Calculated properties

When NiAu (space group No. 129) is calculated with PET-OMat-S (machine-learned potential) (remark: without LO-TO splitting), the highest Γ-point phonon frequency is 232 1/cm.